Task: estimate the ωB97M-V//r2SCAN+rVV10 result for the reaction H* + H* → H2(g) (recombinative desorption; both atoms leave one Si atom) with both atoms from the first of two neighbouring top atoms that aren't dimerised (SiH-H and SiH-H) on H-covered Ge(001)-2×1, with its top layer of Si (2.56 nm² cell) (remark: not checked against measurements).
Answer: overall reaction energy, products separated 1.94 eV, E$_{rxn}$, adsorbed final state, no desorption 1.85 eV and desorption energy E$_{des}$ (gaseous product) 0.09 eV

Q: What does ωB97M-V without VV10//ωB97X-D3(BJ) give for gaseous SiH2(SiMe3) (name: dihydrido(trimethylsilyl)silicon) (remark: not checked against measurements)?
A: The α$_{iso}$ (static, electronic) is 15.2 Å3.

Task: estimate the PBEsol + Boltzmann transport with a constant mean free path result for Sc3Ni4Ge4 (Immm) (r2SCAN structure, axes a < b < c) (remark: the same calculation in r2SCAN missed its lab check).
Answer: ordinary low-field Hall coefficient R$_H$ for B ∥ a at 295 K (negative for electrons) 1.13 ×10⁻¹⁰ m³/C, ordinary R$_H$ (B ∥ b, B → 0, 295 K) 1.59 ×10⁻¹⁰ m³/C, initial slope dρ_H/dB of the ordinary Hall resistivity at 295 K for B ∥ c (negative if electron-like) 0.689 ×10⁻¹⁰ m³/C and ordinary Hall effect (OHE) coefficient averaged over orientations at 295 K (weak field, negative for electrons) 1.14 ×10⁻¹⁰ m³/C

Q: What does LAK on r2SCAN geometries give for a Ga atom (neighbours O at 1.81, 1.84 and 1.86 Å; nearest metal Ga at 2.84 Å; 1.74 Å from the defect) with the most spin in its sphere at an O vacancy holding one H (charge 0; as H on metal; the missing O was bonded to 3 Ga; nearest metals Ga at 1.6 Å, Ga at 1.7 Å, Ga at 1.9 Å, Zn at 3.2 Å and Ga at 3.3 Å) in amorphous ternary oxide containing gallium and zinc in a mole ratio of 5 to 1 (remark: a learned potential made the glass; this form is never the stable one in HSE06)?
A: The s-like net spin within the atom's PAW radius is 0.087 electrons, the n$_p$↑ − n$_p$↓ within the atomic PAW sphere is 0.096 electrons and the d spin density integrated over the atom's PAW sphere is 0.009 electrons.

Q: What does DFT-r2SCAN give for an O atom (bonded to 3 Ga at 1.83 to 2.08 Å) in a-InGaZnO$_4$ (cooling rate 270 K/ps) (undefected host, quenched structure no. 5) (remark: such values missed their lab check; a learned potential made the glass)?
A: The C_Q(¹⁷O) is 3.92 MHz and the quadrupolar asymmetry parameter η$_Q$ is 0.75.

Task: estimate the PBEsol + defect scattering theory result for W$_\text{Ti}$ in TiSi (Pnma, No. 62) (remark: not checked against measurements; only the initial slope, as a whole at.% may add far less).
Answer: direction-averaged residual resistivity per atomic percent in the dilute limit 22.1 μΩ cm per at.%

Task: estimate the DD-PBE0 result for H interstitial in an amorphous Ga-Zn mixed oxide (Ga:Zn = 1:1 by moles of metal) (162-atom model no. 5, E$_F$ = E$_{CBM}$, chemical potential from ½H$_2$) (remark: a learned potential made the glass; not checked against measurements).
Answer: formation energy of the energetically most favourable site, charge +1 0.19 eV, minimum E$_{form}$ over sites (q = -1, non-hydride structures omitted at q = -1) -0.37 eV and formation energy at the energetically preferred site for a hydroxyl beside a pair of trapped electrons, net charge -1 -0.68 eV

Task: estimate the DFT-HSE06 result for CaAg (Cmcm, No. 63) (r2SCAN-relaxed structure, a < c < b).
Answer: ⟨v$_F$⟩ 8.47 ×10⁵ m/s

Task: estimate the r2SCAN+SOC result for B2 TiRu (Pm-3m, No. 221) (relaxed using the r2SCAN functional).
Answer: G/A (ballistic) across (001) 0.454 ×10¹⁵ S/m², G/A (ballistic) across (110) 0.447 ×10¹⁵ S/m² and G/A (ballistic) across (111) 0.451 ×10¹⁵ S/m²

Task: estimate the HSE06-D3(BJ)//r2SCAN+rVV10 result for the reaction In (adatom) + As (top layer) → In (top layer) + As (adatom) (incorporation of an adatom) on clean As-terminated Si(001)-(2×1) (2.36 nm² supercell) (remark: not checked against measurements).
Answer: ΔE of incorporation (negative = energetically favorable) 0.38 eV

Task: estimate the DFT-r2SCAN result for Zr$_\text{Si}$ in β-Si$_3$N$_4$ (minimum-energy configuration at every charge state) (remark: not checked against measurements).
Answer: (-1/0) level relative to the valence band maximum 3.85 eV, shift per unit pressure of the (0/-1) defect level measured from the valence band edge, E$_T$ − E$_V$ 11 meV/GPa and pressure coefficient of the energy separation from the (0/-1) level up to the CBM 4 meV/GPa

Q: What does rev-vdW-DF2 give for Ru(CH3C(O)CHC(CH2)O)(acac)(CO)2 adsorbed on Ru(0001) precovered with 15.7 Si per nm² (1.59 nm² cell, acac: acetylacetonate) (remark: an adsorbed state may be short-lived; the search may have missed a lower arrangement of the layer)?
A: The Bader charge on the adsorbate (net) is -3.29 e, the adsorption-induced work function change is -0.71 eV and the upper end of the adsorbate's harmonic vibrational spectrum is 3116 cm⁻¹.

Q: What does PBEsol ΔSCF on r2SCAN+rVV10 geometries give for a surface O atom (bonded to H and 3 Hf; donating an H bond to Cl; 1.1 Å below the adsorbate-free surface's top heavy atom) beside reacted Si(nPr)Cl3 (split into C3H7Cl2Si (on Hf and O) and Cl (on Hf)) on hydroxyl-covered monoclinic HfO$_2$(-111) with OH densities of 2.3 nm⁻² (terminal) and 2.3 nm⁻² (bridging) (areal coverage of 0.76 per square nanometer) (remark: its lab check passed, but had no case like this; other products may be lower)?
A: The BE(O 1s) relative to E$_{vac}$ of the surface prior to adsorption (single-line experimental calibration) is 536.87 eV and the ΔBE(O 1s) vs. the substrate peak is 1.53 eV.

Q: What does r2SCAN+rVV10 on rescaled rev-vdW-DF2 geometries give for one fluorine atom incorporated substitutionally on the titanium sublattice 1.0 Å beneath the C49-TiSi$_2$(021) surface terminated by silicon (axes a < c < b, F relaxes off the site) (remark: the same calculation in rev-vdW-DF2 missed its lab check on pure metals; the real surface would probably be partly covered by its own adatoms; metastable, as the impurity lies over 1 eV lower away from the site)?
A: The substitution energy of F for Ti (F referenced to gas-phase HF minus ½ H$_2$, Ti to solid Ti) is 2.95 eV and the segregation energy relative to the equivalent site 4.5 Å below the surface (negative if this site is favored) is -1.37 eV.

Task: estimate the r2SCAN-D4//ωB97X-D3(BJ) result for the gas-phase ion-pair formation e⁻ + Ni(NMe2)2 → Ni(NMe2)⁺ + NMe2⁻ + e⁻ (remark: not checked against measurements; a ground state's spin is unsure).
Answer: thermochemical reaction threshold ΔE(0 K) 9.40 eV

Task: estimate the DFT (LDA) result for wurtzite AlN doped with 33.3% Gd on the cation sites ((0001) layer biaxially strained by +1%, one Al$_{32}$Gd$_{16}$N$_{48}$ quasirandom cell, no configurational averaging) (remark: not checked against measurements).
Answer: ε$_{11}$^S (static, ⊥ c) 11.29 and static dielectric constant along c at fixed strain 14.77